Computed values

| crystal | case | functional | remark | result |
|---|---|---|---|---|
| non-crystalline SiCN hydrogenated to 39 at.% H (cell formula Si36N22C28H54) | reaction Si-C + H2O → Si-OH + H-C of one molecule with one Si-C bond, one site picked for a low product, d(Si–C) = 1.89 Å, CN(attacked Si) = 1 H + 1 N + 2 C, CN(leaving C) = 1 H + 3 Si, angles at C = 90°, 110° and 146° to this bond | r2SCAN+rVV10 | this method missed its lab check on reaction energies; the glass is a bond-switching model | Δ_rG at 25 °C and gas partial pressures of 1 bar each -1.64 eV; Δ_rG at 400 °C and gas partial pressures of 1 bar each -1.05 eV; Δ_rG at 900 °C and gas partial pressures of 1 bar each -0.32 eV |
| Si27C18O45H54 supercell representing low-k OSG (SiCOH) with 2 terminal methyls per 3 Si | reaction Si-CH3 + CH3OH → Si-OCH3 + CH4 of one molecule with one Si-CH3 bond, at one 1.84 Å bond picked for a low transition state and for a low product, with the attacked Si bonded to 3 O and 1 C, and the leaving C to 3 H and 1 Si at angles of 109°, 112° and 112° to the bond | r2SCAN+rVV10 | this method missed its lab check on reaction energies; the glass is a bond-switching model | ΔG of reaction with the byproduct outgassed at 25 °C, 1 bar per gas -1.33 eV; ΔG of reaction with the byproduct outgassed at 400 °C, 1 bar per gas -1.22 eV; ΔG of reaction with the byproduct outgassed at 900 °C, 1 bar per gas -1.07 eV |
| borophosphosilicate glass with three B and two P to 14 Si (modelled as Si28B6P4O75) | reaction B-O + NH3 → B-NH2 + H-O of one molecule with one B-O bond, at one 1.36 Å bond picked for a low product, with the attacked B bonded to 3 O, and the leaving O to 1 B and 1 Si at an angle of 149° to the bond | r2SCAN+rVV10 | this method missed its lab check on reaction energies; the glass is a bond-switching model; other bonds change too | Δ_rG at 25 °C and gas partial pressures of 1 bar each -0.23 eV; Δ_rG at 400 °C and gas partial pressures of 1 bar each 0.34 eV; Δ_rG at 900 °C and gas partial pressures of 1 bar each 1.05 eV |
| HfO2 in non-crystalline form | reaction Hf-O + HCl → Hf-Cl + H-O of one molecule with one Hf-O bond, for one 2.12 Å Hf–O linkage taken as typical, its attacked Hf having 6 bonds to O and its outgoing O bridging 4 Hf at 89°, 102° and 137° to the linkage | r2SCAN+rVV10 | this method missed its lab check on reaction energies; a learned potential made the glass; other bonds change too; the search is unsure in glasses with a metal; the molecule falls apart with no barrier | Δ_rG at 25 °C and gas partial pressures of 1 bar each 2.22 eV; Δ_rG at 400 °C and gas partial pressures of 1 bar each 2.85 eV; Δ_rG at 900 °C and gas partial pressures of 1 bar each 3.66 eV |
| Si30C10O55H30 model of organosilicate glass (SiCOH) with a methyl-to-silicon ratio of 1:3 | reaction Si-O + NH3 → Si-NH2 + H-O of one molecule with one Si-O bond, at one 1.63 Å bond in a bridge with Si–O–Si angle 151°, chosen for an energetically low product, nearest neighbours 3 O and 1 C for the attacked Si and 2 Si for the leaving O | r2SCAN+rVV10 | this method missed its lab check on reaction energies; the glass is a bond-switching model | Δ_rG at 25 °C and gas partial pressures of 1 bar each 0.34 eV; Δ_rG at 400 °C and gas partial pressures of 1 bar each 0.95 eV; Δ_rG at 900 °C and gas partial pressures of 1 bar each 1.72 eV |
| Zr2Al2O7 in non-crystalline form | reaction Al-O + NH3 → Al-NH2 + H-O of one molecule with one Al-O bond, for a representative 1.85 Å bond between the Al under attack (bound to 6 O) and the leaving-group O (bound to 2 Al and 1 Zr, at 111° and 114° to the bond) | r2SCAN+rVV10 | this method missed its lab check on reaction energies; a learned potential made the glass; other bonds change too; the search is unsure in glasses with a metal; the attacked bond doesn't fully break | Δ_rG at 25 °C and gas partial pressures of 1 bar each 2.05 eV; Δ_rG at 400 °C and gas partial pressures of 1 bar each 2.74 eV; Δ_rG at 900 °C and gas partial pressures of 1 bar each 3.63 eV |